First-principles data

Task: estimate the ωB97M-V/SMD//B3LYP-D4 result for the first transition state in the aqueous oxidation of the In-P bond of In(OH)2(H2O)-PH2 (a cluster model of InP) by Cl2 (3 further explicit waters, etchant at 1 mol/L, multistep oxidation; at this point: P-Cl forms and Cl-Cl breaks).
Answer: In-P Wiberg bond order (bond to the leaving group) 0.92, intrinsic atomic orbital charge on the central In 1.34 e and intrinsic atomic orbital charge on the leaving P -0.26 e

Task: estimate the ωB97M-V/SMD//B3LYP-D4 result for the In(OH)2(H2O)-PH2 cluster model of InP at the second transition state of In–P bond hydrolysis by liquid water (2 further explicit waters, in pure water, hydrolysis; at this point: In-P breaks).
Answer: In-P Wiberg bond order (bond to the leaving group) 0.13, intrinsic atomic orbital charge on the central In 1.59 e and intrinsic atomic orbital charge on the leaving P 0.09 e